DFT results

According to r²SCAN+rVV10, rock salt GaN with O on 6.25% of the anion sites and compensating vacancies on 2.08% of the cation sites (stress-free, Ga47N45O3 cell) (remark: this method missed its lab check) has an energy above the wurtzite phase of 830.2 meV per formula unit.

According to r²SCAN+rVV10, a polar o-phase (Pca21) Hf₀.₅Zr₀.₅O₂ (001) film with 2 layers of metal ions and vacuum on both sides (polar axis c, Hf and Zr in alternate planes, with 2 H2O taken up on each face and 1 × (H⁺ taken off on the positive face and H⁺ added on the negative face) per 26 Å² cell) (remark: not checked against measurements) has a longitudinal surface stress along the 5.04 Å edge of the surface cell (negative if compressive) of -0.57 N/m, an in-plane surface stress normal to the 5.04 Å lattice vector (positive = tensile) of -1.01 N/m and an absolute off-diagonal component of the surface stress tensor, with one axis along the 5.04 Å cell edge of 0.81 N/m.

According to ωB97M-V//ωB97X-D3(BJ), the reaction GeOI(g) + e⁻ → GeO⁺(g) + I⁻(g) + e⁻ (remark: not checked against measurements) has a thermodynamic threshold energy at 0 K of 7.98 eV.

According to transition-state theory on rev-vdW-DF2//r²SCAN+rVV10, H2O adsorbed on a full inhibitor layer of pivalic acid (bound by tBuCOOH + OH* → C5H9O2* + H2O; 2.8 per nm²) on amorphous SiO2 with 4.1 OH per nm² (1.45 nm² cell, gas at 10 Pa) (remark: r2SCAN+rVV10 missed its lab check on layers' densities and losses; one patch of a glass that a learned potential made; the slab has a lower form) has a log10(equilibrium coverage) of the molecularly adsorbed species at 250 °C, as a fraction of sites and with reactions neglected of -6.5.

At the r²SCAN level, molybdenum incorporated on the hafnium sublattice in baddeleyite-type HfO₂ (in its lowest form at each charge) (remark: the supercell may bias an open shell's anisotropy; not checked against measurements) shows a strain derivative of the defect formation energy, dE_f/dε, for biaxial tension in the (001) plane, q = -1, EF at the VBM of -31 meV/% and a formation energy change per unit tensile strain under [100] uniaxial stress, q = -1, EF at the valence band maximum of -67 meV/%.

At the PBEsol ΔSCF on r²SCAN+rVV10 geometries level, a C atom (bonded to O and 2 C, and to Rh of the surface; C-O 1.36 Å, C-C 1.47 to 1.51 Å, C-surface Rh 2.16 Å) of intact adsorbed acetylacetone (enol) on bare Rh(111) (coverage 1.01 per nm²) (remark: not checked against measurements) shows a core-level C 1s binding-energy shift (relative to C bonded to O and 2 C in gaseous Hacac, 1.25, 1.43 and 1.50 Å from its heavy neighbours, after adding the adsorbate-free surface's work function) of -2.24 eV.

According to r²SCAN, hafnium incorporated on the silicon sublattice in zinc-blende Si₀.₅Ge₀.₅ [F4̄3m, #216] (an ordered alloy, charge 0) (remark: such values missed their lab check; one k-point can split like atoms by about 0.3 eV; the frozen core may make Si's shifts 10 to 20% too large) has a Si 2p ΔBE (initial state, defective minus perfect crystal, 11-atom average at 4.0 Å from the defect center) of 0.04 eV.

At the optB88-vdW//rev-vdW-DF2 level, hydrogen abstraction from CH₃CH₂OH* by acac*, yielding CH₃CH₂O* and Hacac*, on Ni(111) (Hacac: acetylacetone (enol), acac: acetylacetonate) (remark: not checked against measurements) shows a surface reaction energy ΔE, each adsorbate in its own cell of -0.16 eV.

According to transition-state theory on r²SCAN+rVV10, the reaction [C2H3O2]* + HfCpCl3 → Cl* + [C2H3O2]Hf(C5H5)Cl2 (HfCpCl3 = trichloro(cyclopentadienyl)hafnium) at a full inhibitor layer of acetic acid (bound by AcOH + NH2* → C2H3O2* + NH3; 4.3 per nm²), less one molecule per cell, on a-Si₃N₄ with an areal density of 4.3 per nm² for NH₂ and 4.3 per nm² for NH (1.16 nm² cell, gas at 10 Pa) (remark: not checked against measurements; its edge-sharing tetrahedra may be unusually reactive; one patch of a glass that a learned potential made; the slab has a lower form; with estimated vibrations) has a log10 of the attempt frequency for reaction from the adsorbed state in s⁻¹ at 250 °C of 13.1 and a log10 of the rate constant from the adsorbed state in s⁻¹ at 250 °C of -7.6.

According to transition-state theory on RPBE with rev-vdW-DF2's prefactor, a single Ag adatom on bare θ-TaN(0001), ending in Ta (remark: the same calculation in r2SCAN+rVV10 missed its lab check on barriers) has a single-path hopping rate in the most favourable direction at 25 °C of 1.6e+10 s⁻¹ and a single-path hopping rate in the most favourable direction at 100 °C of 4e+10 s⁻¹.

At the r²SCAN+rVV10//rev-vdW-DF2 level, the reaction Cu(hfac)(vtms)* → Cu(hfac)* + vtms* on Al-terminated θ-CuAl2(001) precovered with 15.9 Al per nm² (1.83 nm² cell, hfac: hexafluoroacetylacetonate, vtms: vinyltrimethylsilane, SiC5H12) (remark: the same calculation in rev-vdW-DF2 missed its lab check on clean surfaces' barriers; the surface itself rearranges; a bond is so stretched that an adsorbate may be little more than its pieces; an adsorbed state may be short-lived; it may split as it lands; only an estimate, as no saddle converged; further bonds break past the saddle) shows an activation barrier relative to the adsorbed reactant of 0.29 eV.

At the DFT-LDA level, wurtzite-structure GaN containing 25 at.% magnesium and 12.5 at.% tantalum relative to total cations (stress-free, one quasi-random Ga30Mg12Ta6N48 cell, single domain) (remark: not checked against measurements) shows an elastic tensor component C11 of 284 GPa, an elastic tensor component C12 of 126 GPa, an elastic tensor component C13 of 106 GPa, an elastic tensor component C33 of 260 GPa and an elastic tensor component C44 of 74 GPa.

At the ωB97M-V/SMD//B3LYP-D4 level, the fourth transition state in the aqueous cleavage of the Si-N bond of Si(NH2)3-NHSi(CH3)3 (a cluster model of SiCN) by H3PO4 (3 further explicit waters, etchant at 1 mol/L, associative path; at this point: H transfer) shows a bond order (Wiberg) of the Si–N linkage to the departing fragment of 0.63, an IAO-derived charge of the silicon center of 1.74 e and an IAO charge q(N) of the leaving atom of -1.07 e.

According to HSE06 on r²SCAN geometries, the metal with the most spin at an O vacancy holding one H (charge 0; with one electron trapped on metals) in amorphous phase of In-Ga-Zn-O with 1:1:2 cation stoichiometry (remark: not checked against measurements; a learned potential made the glass; this method's Ga and In couplings were 30 to 70% too small in two measured radicals; the isotropic part lacks core polarization; such forms are almost never the stable ones; most sites may ionize in a larger cell) has an isotropic ¹¹⁵In hyperfine coupling (mean over 9 sites where that is In) of 4179 MHz, an isotropic hyperfine coupling constant (hfcc) of indium-115, minimum for the 9 sites in which that atom is indium of 2199 MHz, a highest ¹¹⁵In Fermi contact hyperfine coupling over 9 sites where the metal in question is In of 6465 MHz and a scatter (1σ) of the isotropic ¹¹⁵In hyperfine coupling (over 9 sites where that is In) of 1578 MHz.

At the LC-ωPBE-D3(BJ)/SMD//B3LYP-D4 with no outer waters level, the aqueous conversion of [CdF(H2O)5]⁺ (octahedral, singlet) to [CdF(H2O)6]⁺ (pentagonal bipyramidal, singlet) (balanced by liquid water) (remark: not checked against measurements) shows a standard Gibbs energy difference (products − reactants) at 25 °C of 25.7 kJ/mol.

At the r²SCAN level, an In atom (with a share of the trapped electrons; neighbours O at 2.15, 2.19, 2.41, 2.41 and 2.47 Å; nearest metal In at 2.86 Å; 1.87 Å from the defect) at an O vacancy (charge 0; the missing O was bonded to 3 In and 1 Ga; nearest metals In at 1.5 Å, In at 1.9 Å, Ga at 2.4 Å, In at 2.8 Å and Zn at 3.2 Å) in amorphous In-Ga-Zn oxide (In:Ga:Zn = 2:1:1) (remark: a learned potential made the glass; includes a lasting rearrangement of the glass) shows an excess s-electron population in the atomic sphere over that of the same atom in the absence of the defect of 0.10.

At the r²SCAN-D4//ωB97X-D3(BJ) level, the gas-phase DEA reaction AlCl₂ + e⁻ → AlCl + Cl⁻ (remark: not checked against measurements) shows a thermodynamic threshold energy at 0 K of -0.24 eV.

According to harmonic transition-state theory on RPBE//rev-vdW-DF2, the step in which adsorbed TiI₂ and adsorbed H react to give adsorbed TiI and adsorbed HI on N/Ti-terminated TiN(100) (remark: the saddle is mainly another motion than the bond's breaking) has a log10 k_fwd (s⁻¹ per site, unit coverages) at 200 °C of -12.3, a log10 k_fwd (s⁻¹ per site, unit coverages) at 300 °C of -7.8, a log10 k_fwd (s⁻¹ per site, unit coverages) at 400 °C of -4.6 and a log10(k_rev/s⁻¹) at 300 °C, per site at unit coverages of 11.3.

At the HSE06 on r²SCAN+rVV10 geometries level, ZrO₂ in the tetragonal P42/nmc phase (clamped to the polar phase's (001) plane at -3% biaxial strain, in its own lowest orientation) (remark: not checked against measurements) shows a calculated E_gap of 5.7 eV.

According to r²SCAN ΔSCF on r²SCAN+rVV10 geometries, a C atom (bonded to 2 H, C and S) of intact adsorbed HexSH on pristine Mo(110) (coverage 0.89 per nm²) (remark: its lab check passed, but had no case like this; at best metastable, as a reacted form is lower) has a C 1s core-level binding energy relative to EF (calibrated against one experimental peak) of 285.18 eV.

According to HISS, O vacancy with added N near the amorphous HfO₂/amorphous In₃GaZn₂O₈ interface (0.5 Å into the amorphous In3GaZn2O8 from interface 2) (remark: one site in one model; the defect moves or rebonds away from this site; a lower structure may be missing; includes a wider rearrangement of the stack; not checked against measurements) has a binding energy Eb referenced to an isolated N atom, positive for a bound state, with the defect charge unchanged at +2 of 1.51 eV, a dissociation energy for release of a free N atom, EF = E_VBM of a-In₃GaZn₂O₈ of 2.98 eV, a binding energy of N relative to a free N atom (positive if bound), Fermi level at midgap of amorphous In₃GaZn₂O₈ of 1.51 eV and an Eb(N) at EF = EC of a-In₃GaZn₂O₈ (vs. free N atom, Eb > 0 means bound) of 3.80 eV.

According to optB88-vdW//rev-vdW-DF2, the reaction AlF* + H* → Al* + HF* on Al/Rh-terminated RhAl(110) (remark: the same calculation in rev-vdW-DF2 missed its lab check; no saddle was found on the path; the top lies below the separated reactants or products) has a proposed-path barrier height with the reactants adsorbed far apart as the zero of energy of 2.47 eV.

At the r²SCAN+rVV10 level, the etch step *PtBr + *Br → PtBr2(g) (the Pt is an adatom, and takes Br from the terrace) on (111) surface of platinum carrying 3.7 Br per nm² on the terrace (1.07 nm² cell) (remark: its electronic state is in doubt; other bonds change too; the saddle may be that of another motion) shows a ZPVE correction to the reaction barrier of 0.00 eV.

At the transition-state theory on RPBE with r²SCAN+rVV10's prefactor level, a Pt adatom on Cu(100) (remark: the same calculation in r2SCAN+rVV10 missed its lab check on barriers; the prefactor is assumed, and may be tenfold off) shows a single-path rate of place exchange between adatom and surface atom at 25 °C of 2.7 s⁻¹, a single-path rate of place exchange between adatom and surface atom at 100 °C of 680 s⁻¹, a single-path rate of place exchange between adatom and surface atom at 250 °C of 380000 s⁻¹ and a single-path rate of place exchange between adatom and surface atom at 400 °C of 1.3e+07 s⁻¹.